Calculated properties

With r²SCAN+U shifted to the HSE06 gap, we obtain for Li3MnSbO6 (C2) a n (λ = 589 nm, E nearly ⊥ ab) of 1.93, a n (E ∥ b, λ = 589 nm) of 2.09 and a refractive index at 589 nm in a direction 3° from the a axis of 2.12.